Computed values

| Crystal | Space group | System | Theory | Remark | Result |
|---|---|---|---|---|---|
| C18H16N4O2 | P-1 | P = 6 GPa | LMBJ | doubtful | mh* (harmonic average over directions) 3.057 mₑ |
| bismuth lead tantalum oxide BiPb2TaO6 | I4/m | - | r²SCAN | - | mh* (harmonic average over directions) 0.449 mₑ |
| AsOF | Cc | +3% (100) biaxial strain, out-of-plane dimension fixed | PBEsol+D3(BJ) | - | mh* (harmonic average over directions) 1.683 mₑ |
| yttrium orthotantalate | P-4m2 | P = 5 GPa | r²SCAN | - | mh* (harmonic average over directions) 1.366 mₑ |
| BeCu2SiTe4 | I-42m | - | r²SCAN | - | mh* (harmonic average over directions) 0.218 mₑ |
| CH8N4O4S | P-1 | - | r2SCAN+D3(BJ) | doubtful | mh* (harmonic average over directions) 4.939 mₑ |
| potassium gold selenide KAuSe | P4/nmm | - | HLE17 | doubtful | mh* (harmonic average over directions) 0.559 mₑ |
| Al6TeSe2S3 | P3m1 | - | r2SCAN+D4 | - | mh* (harmonic average over directions) 0.307 mₑ |
| lithium silver aluminum selenide LiAgAl2Se4 | I-4 | - | r2SCAN+D3(BJ) | - | mh* (harmonic average over directions) 1.423 mₑ |
| C5FeO5 | C2/c | - | DFT-LDA | doubtful | mh* (harmonic average over directions) 5.434 mₑ |
| SiO2 | P21 | +3% shear strain between [100] and [010] | r2SCAN+D3(BJ) | - | mh* (harmonic average over directions) 2.688 mₑ; total energy per atom referenced to zero strain 1.153 meV per atom; shear stress τ 0.796 GPa |
| C4H4I2HgN2 | C2/c | - | GLLB-SC | doubtful | mh* (harmonic average over directions) 0.911 mₑ |
| Li4Hf2Se5S | Pm | - | r²SCAN | - | mh* (harmonic average over directions) 0.581 mₑ; median photon energy of the optical transitions 5.453 eV |
| Lu2Si2O7 | C2/m | at 4.5 GPa | TM | - | mh* (harmonic average over directions) 2.581 mₑ |
| CsPbCO3H | P-6m2 | - | GGA-PBEsol | - | mh* (harmonic average over directions) 0.164 mₑ |
| Ge4SSeTe2 | R3m | ordered R3m structure with 30% unlike-atom pairs | SCAN | - | mh* (harmonic average over directions) 0.311 mₑ |
| In3AlP2Sb2 | C2 | - | r²SCAN | - | mh* (harmonic average over directions) 0.123 mₑ; ΔE relative to the Cmm2 configuration 6.844 meV per atom |
| C4H12F4O2Se2Pb2 | P-1 | P = 4.5 GPa | r2SCAN+rVV10+SOC | - | mh* (harmonic average over directions) 3.967 mₑ |
| C6H10F6N2Si | P2/c | P = 8 GPa | r2SCAN+D3(BJ) | - | mh* (harmonic average over directions) 3.239 mₑ |
| strontium calcium chromium oxide SrCaCr2O8 | I-4m2 | - | r²SCAN | doubtful | mh* (harmonic average over directions) 4.945 mₑ |
| LiAlSiGeO6 | P2 | -0.5% biaxial strain in the (010) plane | TASK | - | mh* (harmonic average over directions) 2.545 mₑ |
| hafnium zirconium oxide HfZr3O8 | P-4m2 | - | GGA-PBEsol | doubtful | mh* (harmonic average over directions) 1.612 mₑ |
| hexagonal boron nitride | - | - | rev-vdW-DF2 | doubtful | mh* (harmonic average over directions) 0.964 mₑ |
| C8H9NOS | P-1 | P = 3 GPa | r2SCAN+rVV10 | - | mh* (harmonic average over directions) 2.049 mₑ |
| Pt5S8Se2 | P-3m1 | - | DFT-LDA | - | mh* (harmonic average over directions) 0.733 mₑ |
| C5H5ClIP | P2_1/m | - | r2SCAN+D3(BJ)-ATM | doubtful | mh* (harmonic average over directions) 2.314 mₑ |
| Ba2AuO2I | R-3m | - | GGA-PBEsol | doubtful | mh* (harmonic average over directions) 3.961 mₑ |
| KLaZrSnO6 | I-4 | -1% biaxial strain in the (110) plane | r²SCAN | doubtful | mh* (harmonic average over directions) 1.723 mₑ |
| C6H8N2O2 | P2_1/c | P = 2 GPa | rVV10 | - | mh* (harmonic average over directions) 2.323 mₑ |
| C24H20Si | P-42_1c | +1% (110) biaxial strain | r2SCAN+D3(BJ)-ATM | - | mh* (harmonic average over directions) 2.753 mₑ |
| C12H10As2Te2 | P1 | - | DFT-LDA | - | mh* (harmonic average over directions) 0.873 mₑ |
| SiH8 | I-4m2 | P = 1 GPa | r2SCAN+D3(BJ) | - | mh* (harmonic average over directions) 2.164 mₑ |